DFT results

When the reaction Ru(PhEt)(chd)* → Ru(cyclo[CH2CHCHCHCHCH])(PhEt)* + H* on Ru(10-15) precovered with 11.8 H per nm² (1.69 nm² cell, PhEt: ethylbenzene, chd: 1,3-cyclohexadiene) is calculated with harmonic transition-state theory on r2SCAN+rVV10//rev-vdW-DF2 (remark: the same calculation in rev-vdW-DF2 missed its lab check on clean surfaces' barriers; the barrier may be too low, as DFT didn't follow the whole path; any barrier to entering the layer is left out; may be too fast, as any rise to the separated fragments isn't counted), the log10 γ (reaction probability per gas-phase collision with the surface, no blocking by the layer, 300 °C) is 0.0.

When the reaction Mo((CH3)3CN)2Cl2* → Mo((CH3)3CN)Cl2* + (CH3)3CN* on Mo(110) precovered with 11.4 Si per nm² (surface cell area 1.75 nm²) is calculated with harmonic transition-state theory on optB88-vdW//rev-vdW-DF2 (remark: the same calculation in rev-vdW-DF2 missed its lab check on clean surfaces' barriers; the barrier may be too high, as the path starts above the reactants' lowest state; the surface itself rearranges; may be too fast, as any rise to the separated fragments isn't counted), the log10 of the reactive sticking coefficient at 300 °C is 0.0.